Simulation summary

At the r2SCAN level, an In atom (bonded to 6 O; 2.80 Å from the defect) at interstitial H (charge +1; as a hydroxyl; nearest metals Zn at 2.4 Å, Zn at 2.4 Å, In at 2.7 Å, In at 2.7 Å and In at 2.7 Å) in amorphous InGaZnO4 of low density (5.24 g/cm³) (remark: such values missed their lab check, which had only other elements; a learned potential made the glass) shows a quadrupole coupling C_Q of ¹¹⁵In of -216 MHz and a field-gradient asymmetry η of 0.23.